Task: estimate the PET-OMAD-S (machine-learned potential) result for AlGe$_6$Si$_5$ (Cm, monoclinic) (middle dopant pair).
Answer: pair interaction energy (negative = attractive) 0.259 eV

Task: estimate the MACE-MPA-0 (machine-learned potential) result for Ge$_3$N$_7$SeSi$_3$ (R3, rhombohedral) (close dopant pair).
Answer: pair interaction energy (negative = attractive) -1.778 eV

Task: estimate the DFT-PBEsol result for Re18SeN5 (P2) (middle pair) (remark: doubtful).
Answer: pair interaction energy (negative = attractive) -0.495 eV

Q: What does PET-MAD-S 1.6 (machine-learned potential) give for Al$_3$In$_2$Mg$_{16}$Sn$_3$ (C2, monoclinic) (close dopant pair)?
A: The pair interaction energy (negative = attractive) is 0.085 eV.

Task: estimate the PET-OMAD-S (machine-learned potential) result for Mg4Ge4SN7 (P1) (middle pair).
Answer: pair interaction energy (negative = attractive) 0.690 eV

Task: estimate the DFT-PBEsol result for Hg$_9$P$_2$S$_{16}$Zn$_9$ (Cm, monoclinic) (close dopant pair) (remark: doubtful: the reference from which the result counts may be unsound).
Answer: pair interaction energy (negative = attractive) 0.251 eV

Q: What does vdW-DF give for NiPt$_7$ (P4/mmm, tetragonal) (well-separated dopants) (remark: doubtful: it includes the strain energy of another functional's geometry)?
A: The pair interaction energy (negative = attractive) is -0.226 eV.

Q: What does r2SCAN+SOC give for Nb2W2Al11Zn (Immm) (middle pair) (remark: doubtful: it includes the strain energy of another functional's geometry)?
A: The pair interaction energy (negative = attractive) is 0.130 eV.

Task: estimate the CHGNet 0.3.0 (machine-learned potential) result for AsC$_8$Si$_9$ (R3m, rhombohedral) (well-separated dopants).
Answer: pair interaction energy (negative = attractive) -0.414 eV

Q: What does PBE+D3(BJ) give for Cl$_2$Se$_{16}$Sn$_9$ (C2/m, monoclinic) (close dopant pair) (remark: doubtful)?
A: The pair interaction energy (negative = attractive) is -0.036 eV.

Task: estimate the CHGNet 0.3.0 (machine-learned potential) result for AsGe$_{11}$Si$_4$ (Cm, monoclinic) (middle dopant pair).
Answer: pair interaction energy (negative = attractive) 0.021 eV

Task: estimate the DFT-PBE result for InSi9C10 (Pm) (close pair) (remark: doubtful).
Answer: pair interaction energy (negative = attractive) -0.460 eV

Task: estimate the PBE+D3 result for CN$_7$Si$_6$ (Pm, monoclinic) (well-separated dopants) (remark: doubtful: it includes the strain energy of another functional's geometry).
Answer: pair interaction energy (negative = attractive) -0.057 eV

Task: estimate the PBE+D4 result for As$_8$Ga$_7$Hg (Cm, monoclinic) (close dopant pair) (remark: doubtful).
Answer: pair interaction energy (negative = attractive) 0.061 eV

Task: estimate the DFT-PBEsol result for Al$_7$As$_{12}$Ga$_7$Sb$_2$ (P1, triclinic) (close dopant pair).
Answer: pair interaction energy (negative = attractive) 0.106 eV

Task: estimate the DFT-PBEsol result for B2Si13Sn15 (P1) (middle pair) (remark: doubtful: it includes the strain energy of another functional's geometry).
Answer: pair interaction energy (negative = attractive) 0.048 eV

Task: estimate the PET-OMAD-S (machine-learned potential) result for GaGe$_8$Si$_3$ (P1, triclinic) (middle dopant pair).
Answer: pair interaction energy (negative = attractive) 0.317 eV

Q: What does DFT-r2SCAN give for NNbO$_7$TaY$_2$ (P1, triclinic) (middle dopant pair) (remark: doubtful: it includes the strain energy of another functional's geometry)?
A: The pair interaction energy (negative = attractive) is 0.003 eV.

Q: What does DFT-PBEsol give for Cd$_9$Se$_8$Te (R3m, rhombohedral) (well-separated dopants) (remark: doubtful: it includes the strain energy of another functional's geometry)?
A: The pair interaction energy (negative = attractive) is -0.030 eV.

Q: What does DFT-PBEsol give for Al$_2$Ge$_{21}$Si$_{13}$Sn$_6$ (P1, triclinic) (well-separated dopants)?
A: The pair interaction energy (negative = attractive) is 0.243 eV.

Q: What does DFT-r2SCAN give for As$_5$In$_6$PbSr$_3$ (P3, trigonal) (well-separated dopants) (remark: doubtful)?
A: The pair interaction energy (negative = attractive) is -0.185 eV.

Q: What does MACE-MPA-0 (machine-learned potential) give for AlSn$_7$Te$_8$ (I4/mmm, tetragonal) (well-separated dopants)?
A: The pair interaction energy (negative = attractive) is 0.109 eV.

Q: What does WC give for AlGe$_{10}$Si (P1, triclinic) (middle dopant pair) (remark: doubtful: it includes the strain energy of another functional's geometry)?
A: The pair interaction energy (negative = attractive) is 0.094 eV.

Q: What does MACE-MPA-0 (machine-learned potential) give for Au$_3$CdIn$_3$Pd$_5$Sn$_3$ (P3, trigonal) (middle dopant pair) (remark: doubtful: the cell, or its vacuum, may be too small for this result)?
A: The pair interaction energy (negative = attractive) is -0.053 eV.